Simulation summary

Formula	Symmetry	Functional	Refractive indices for light polarised (across c)	Refractive indices for light polarised (along c)
rhombohedral Mg₃In₂S₆	R3, rhombohedral	r2SCAN and r2SCAN+rVV10	2.122	2.119